Computed values

CuPt-ordered Ga0.5Al0.5As
functional: HSE06 with spin-orbit coupling
linear coefficient of the conduction edge's spin splitting in HSE06: 0.14 eV Å
overall share of the conduction edge's spins on one axis in HSE06: 50 %
excess of the least direct gap over the band gap with spin-orbit coupling in HSE06: 0.00 eV
valley splitting of the valence edge in HSE06: 0.000 meV
share of Rashba's pattern in the conduction edge's spins in HSE06: 100 %
share of Rashba's pattern in the valence edge's spins in HSE06: 0.00 %